Computed values

DFT (r2SCAN) gives triclinic PtRbF₆ (space group P1̄, no. 2) an energy above hull (E_hull) of 0.0 meV atom⁻¹, a cohesive energy of the solid of 3.40 eV/atom, a mass per unit volume of 5.23 g/cm^3 and a formation energy E_f calculated with spin–orbit coupling (SOC) of -1.983 eV/atom.
r2SCAN+rVV10 gives monoclinic C₄H₉ClN₂ (space group C2/c, no. 15) an energy above hull (E_hull) of 134 meV atom⁻¹, a cohesive energy of the solid of 4.18 eV/atom and a mass per unit volume of 1.39 g/cm^3.
r2SCAN+U gives MnO(SO4) (space group P-1) an energy above hull (E_hull) of 94 meV atom⁻¹ and a mass per unit volume of 3.40 g/cm^3.
DFT (r2SCAN) predicts that BiCuMg30O32 (space group P4/mmm) has an energy above hull (E_hull) of 70 meV atom⁻¹, a cohesive energy of the solid of 5.10 eV/atom, a mass per unit volume of 4.07 g/cm^3 and a formation energy E_f calculated with spin–orbit coupling (SOC) of -2.773 eV/atom.